Calculated properties

Formula & Case & Method & Remark & Hf-177 isotropic HFCC [MHz] & ¹⁷⁷Hf anisotropic hyperfine parameter b (A∥ = a + 2b) [MHz] \\
\hline
monoclinic hafnium oxide & defect pair of W replacing Hf and Sn replacing Hf, charge 0, spin 1, about C1 symmetry, nucleus: Hf with 7 O at 2.05 to 2.24 Å, 3.56 Å from the atom with the most spin, mean of 2 alike & PBEsol on HSE06 geometries & hardly checked against measurements for such a metal; the isotropic part lacks core polarization & 5.42 & 0.23 \\